DFT results

Cu diffusing by the vacancy mechanism in CoSi2 in Fm-3m, No. 225 (substituting for Co, as a complex with a vacant Co site) was studied in DFT-r2SCAN, where its Bader charge on Cu at the saddle point equals -0.77 e, its Cu magnetic moment at the saddle point equals 0.0 μB, its saddle-point relaxation volume equals 5.7 Å3 and its minimum Cu-Si distance at the transition state equals 2.36 Å.
an extra Cu atom in hydrogenated amorphous carbon (a-C:H) with 36% H (charge +1, mean over cells) was studied in DFT-r2SCAN (remark: the glass is a bond-switching model), where its Bader atomic charge of Cu at the TS of the hop equals 0.65 e, its transition-state total magnetic moment for migration equals 0 μB, its dNN(Cu) at the migration transition state equals 1.88 Å and its strain energy of the glass at the transition state of migration equals -0.26 eV.
A surface Cu atom (bonded to H and 9 Cu, and to Si of the adsorbate; 0.1 Å above the adsorbate-free surface's top heavy atom; one of 2 alike) beside intact adsorbed SiH3Cl on clean Cu(111) (adsorption density 1.14 nm⁻²) was studied in r²SCAN on r²SCAN+rVV10 geometries (remark: at best metastable, as a reacted form is lower), where its Bader effective charge of copper in the ground state equals -0.03 e and its Bader charge of Cu with the core hole (hole charge included) equals 0.49 e.
Within DFT-r2SCAN, H in an interstitial position complexed with H in an interstitial position in Cu2O in Pn-3m, No. 224 (in the q = 0 charge state) is found to have a Bader charge of one Cu atom 3.4 Å from the defect center of 0.55 e, a Bader charge of one Cu atom 3.5 Å from the defect center of 0.56 e, a Bader charge of one O atom 3.5 Å from the defect center of -1.11 e, a Cu Bader charge averaged over 2 atoms located 3.6 Å from the center of the defect of 0.56 e, an O Bader charge averaged over 2 atoms located 3.6 Å from the center of the defect of -1.09 e and a Bader charge of one Cu atom 3.8 Å from the defect center of 0.58 e.
single copper atom on free-standing monolayer 1H-MoS2 with O in place of both S atoms of one column (adatom at its binding site) was studied in r²SCAN+rVV10, where its QTAIM charge of Cu equals 0.58 e, its Hirshfeld magnetic moment of Cu equals 0.17 μB, its total magnetic moment equals 1 μB, its closest Cu–O distance equals 2.04 Å, its closest Cu–S distance equals 2.24 Å and its closest Cu–Mo distance equals 2.66 Å.
Within DFT-r2SCAN, an excess Cu atom in non-crystalline Zn2SiO4 (charge +2 e, most stable site in each amorphous cell, cell-averaged) (remark: a learned potential made the glass) is found to have a QTAIM charge of Cu of 1.15 e and a total magnetic moment of 1 μB.
an excess Cu atom in non-crystalline Nb2O5 (charge: +1, configurational average over supercells) was studied in DFT-r2SCAN (remark: a learned potential made the glass), where its Bader atomic charge of Cu at the TS of the hop equals 0.84 e, its transition-state total magnetic moment for migration equals 0 μB, its dNN(Cu) at the migration transition state equals 1.85 Å and its strain energy of the glass at the transition state of migration equals 0.77 eV.
an extra Cu atom in borophosphosilicate glass with three B and two P to 14 Si (charge +1, mean over cells) was studied in DFT-r2SCAN (remark: the glass is a bond-switching model), where its Bader atomic charge of Cu at the TS of the hop equals 0.76 e, its transition-state total magnetic moment for migration equals 0 μB, its dNN(Cu) at the migration transition state equals 1.98 Å and its strain energy of the glass at the transition state of migration equals 0.56 eV.
a single Cu impurity in carbon-doped silicon oxide (SiCOH) with 25% CH2 bridging (charge: 0, configurational average over supercells) was studied in DFT-r2SCAN (remark: the glass is a bond-switching model; a saddle is unconfirmed), where its Bader atomic charge of Cu at the TS of the hop equals 0.27 e, its transition-state total magnetic moment for migration equals 1 μB, its dNN(Cu) at the migration transition state equals 1.57 Å and its strain energy of the glass at the transition state of migration equals 1.49 eV.
Within r²SCAN+rVV10, one Cu atom on a free-standing 1H-WS2 monolayer with an S tetravacancy, two adjacent sites vacant in both the top and bottom faces (adatom at its binding site) is found to have a QTAIM charge of Cu of 0.10 e, a Hirshfeld magnetic moment of Cu of 0.06 μB, a total magnetic moment of 1 μB and a closest Cu–W distance of 2.56 Å.
Within r²SCAN (VASP), copper interstitial at a coherent twin boundary (CTB) lying on (111) in InP in F-43m, No. 216 (ortho-twin, in the +1 charge state) is found to have a Q_Bader(Cu), lowest-energy fault site of 0.2 e, a minimum Cu–P separation for the most stable site within the fault of 2.372 Å, a net atomic charge of Cu from Bader analysis, far from the fault of 0.3 e and a minimum Cu–P distance far from the fault plane of 2.386 Å.
A Cu substitutional on Al in RuAl in Pm-3m, No. 221 was studied in DFT-r2SCAN, where its q_Bader(Cu) equals 0.06 e, its local magnetic moment on Cu equals 0.0 μB, its relaxation volume ΔV_rel equals -1.4 Å3, its nearest Cu–Ru separation equals 2.56 Å and its nearest Cu–Al separation equals 2.99 Å.
Within r²SCAN+rVV10, individual Cu atom on free-standing graphene with a pore-6 defect (six atoms of one ring removed), its 6 edge atoms each decorated with a single F (adatom at its binding site) is found to have a QTAIM charge of Cu of 0.22 e, a Hirshfeld magnetic moment of Cu of 0.64 μB, a total magnetic moment of 1 μB and a closest Cu–C distance of 2.00 Å.
Cu migration by the vacancy mechanism in NbN in P-6m2 (on Nb's site, paired with a vacancy of Nb) was studied in DFT-r2SCAN, where its Bader charge on Cu in the most stable configuration equals 0.54 e, its magnetic moment of the copper atom in the minimum-energy configuration equals 0.0 μB, its defect-induced volume change upon relaxation, lowest-energy state equals -6.9 Å3, its shortest Cu–N interatomic distance in the most stable configuration equals 2.29 Å and its shortest Cu–Nb interatomic distance in the most stable configuration equals 2.79 Å.
Within DFT-r2SCAN, Cu diffusing by the vacancy mechanism in TiAlN2 in I41/amd, No. 141 (atomically ordered alloy, impurity substituting for nitrogen and paired with a vacant nitrogen site) is found to have a Bader charge on Cu at the saddle point of -1.20 e, a Cu magnetic moment at the saddle point of 0.0 μB, a saddle-point relaxation volume of 16.4 Å3, a minimum Cu-N distance at the transition state of 1.84 Å, a minimum Cu-Ti distance at the transition state of 2.23 Å and a minimum Cu-Al distance at the transition state of 2.23 Å.
Within DFT-r2SCAN, Cu on C's site in ZrC in Fm-3m is found to have a q_Bader(Cu) of -0.96 e, a local magnetic moment on Cu of 0.0 μB, a relaxation volume ΔV_rel of 10.0 Å3 and a nearest Cu–Zr separation of 2.54 Å.
Within DFT-r2SCAN, an excess Cu atom in non-crystalline InGaZnO4 (charge +2 e, most stable site in each amorphous cell, cell-averaged) (remark: a learned potential made the glass) is found to have a QTAIM charge of Cu of 1.14 e and a total magnetic moment of 1 μB.
Interstitial Cu at the coherent twin boundary on (111) in Si in Fd-3m (charge +1) was studied in r²SCAN (VASP), where its Q_Bader(Cu), lowest-energy fault site equals 0.2 e, its minimum Cu–Si separation for the most stable site within the fault equals 2.413 Å, its net atomic charge of Cu from Bader analysis, far from the fault equals 0.2 e and its minimum Cu–Si distance far from the fault plane equals 2.415 Å.
A Cu substitutional on Ti in TiAl3 in I4/mmm, No. 139 was studied in DFT-r2SCAN, where its q_Bader(Cu) equals -0.69 e, its local magnetic moment on Cu equals 0.0 μB, its relaxation volume ΔV_rel equals -2.8 Å3 and its nearest Cu–Al separation equals 2.64 Å.
Cu in an interstitial position in MoC in P-6m2, No. 187 was studied in DFT-r2SCAN, where its q_Bader(Cu) equals -0.08 e, its local magnetic moment on Cu equals 0.0 μB, its relaxation volume ΔV_rel equals 13.6 Å3, its nearest Cu–C separation equals 1.84 Å and its nearest Cu–Mo separation equals 2.33 Å.
Copper interstitial at a coherent twin boundary (CTB) lying on (111) in C in Fd-3m, No. 227 (in the q = +1 charge state) was studied in DFT-r2SCAN, where its Q_Bader(Cu), lowest-energy fault site equals 0.87 e, its nearest-neighbor distance of Cu at the most stable fault site equals 1.801 Å, its net atomic charge of Cu from Bader analysis, far from the fault equals 0.81 e and its shortest interatomic distance to Cu at a site far from the fault equals 1.673 Å.
Within DFT-r2SCAN, an excess Cu atom in non-crystalline Si2N2O (charge +1 e, most stable site in each amorphous cell, cell-averaged) (remark: a learned potential made the glass; the guest binds to a flaw of the glass in some cells) is found to have a QTAIM charge of Cu of 0.62 e and a total magnetic moment of 0 μB.
one Cu atom on defect-free freestanding single-layer 1T-HfS2 (adatom at its binding site) was studied in r²SCAN+rVV10, where its QTAIM charge of Cu equals 0.48 e, its closest Cu–S distance equals 2.20 Å and its closest Cu–Hf distance equals 2.91 Å.
Within DFT-r2SCAN, an extra Cu atom in amorphous La2O3 (charge +1, mean over cells' lowest sites) (remark: a learned potential made the glass) is found to have a QTAIM charge of Cu of 0.50 e and a total magnetic moment of 0 μB.